Crystal	Space group	Functional	Result
LaNpN3	Pnma	r²SCAN	m_e* along c 1.1 m_0; effective mass of electrons along the crystallographic a axis 1.3 m_0; electron effective mass along the b axis 1.3 m_0
ZrTa2NbB4	Pmm2	r²SCAN	ħω_p (intraband, unscreened) 3.89 eV; lowest principal unscreened plasma frequency 2.94 eV; ħω of the lowest plasmon 21.80 eV; absorptance averaged over the solar spectrum in the opaque limit 46 %; T_vis of a 10 nm film 26 %; hyperbolic bandwidth 0.00 eV
Y4SnAsTe2	P2/m	r2SCAN+rVV10	G-modulus 42.2 GPa; Young's modulus 105 GPa; transverse contraction ratio 0.24; ρ 5.91 g/cm³; bulk modulus (K) 66.6 GPa; universal elastic anisotropy index 0.96
LaZn9Al2	I41/amd	r²SCAN	worst-axis resistivity scaling figure of merit ρ_0 × λ 28.3 ×10⁻¹⁶ Ω m²
Co5 Sb1 Y12	Immm	r²SCAN	elastic modulus c11 102 GPa; elastic modulus c12 28.6 GPa; elastic modulus c13 40.9 GPa; elastic modulus c22 96.8 GPa; elastic modulus c23 34.7 GPa; elastic modulus c33 104 GPa
C2H9MnNO7P2	Cc	r2SCAN+U+rVV10	mean Bader effective charge Q_B of N -1.11 e; mean Bader effective charge Q_B of H 0.37 e; mean Bader effective charge Q_B of Mn 1.63 e; mean Bader effective charge Q_B of C -0.34 e; mean Bader effective charge Q_B of P 3.68 e; mean Bader effective charge Q_B of O -1.51 e
Ce1 Ge2 O7 Sr1	C2	r²SCAN	Ge–O nearest-neighbor distance 1.74 Å; Ce–O nearest-neighbor distance 2.21 Å; Sr–O nearest-neighbor distance 2.45 Å
TaV2B4	Immm	r²SCAN	CIELAB lightness L* 77; CIELAB a* 1; CIELAB b* 3; C* value in CIELAB color space 3